Co(HCO2)2·2H2O [P21/c]
functional: r²SCAN+U
net magnetic moment μ: 0.00 μB per atom